PBEsol on HSE06 geometries gives a Ni-on-Al substitution in wurtzite AlN (No. 186) (charge -1, spin 1, about Cs symmetry, nucleus: Al with 4 N at 1.84 to 1.91 Å, 3.09 Å from the atom with the most spin, mean of 2 alike) (remark: the isotropic part lacks core polarization) an isotropic ²⁷Al hyperfine coupling a of 6.81 MHz and an axial ²⁷Al hyperfine coupling b (A∥ = a + 2b) of 0.75 MHz.